r2SCAN run on NiAl intermetallic (Pm-3m, #221), in uniaxial strain normal to (110), lateral lattice held (remark: past the first instability in r2SCAN) finished: in-plane normal stress along [001] at maximum stress (tension positive) = 15.1 GPa, tension-positive in-plane direct stress at right angles to [001] at the highest stress reached = 6.99 GPa, min. Ni-Al distance at max. stress (neighbors defined at zero strain) = 2.48 Å, longest Ni-Al distance at maximum stress among pairs that are neighbours in the undeformed lattice = 2.83 Å, shortest Ni–Ni bond length at peak stress among bonds present in the unstrained crystal = 2.86 Å, maximum Ni-Ni distance at maximum stress among pairs that are neighbors at zero strain = 3.18 Å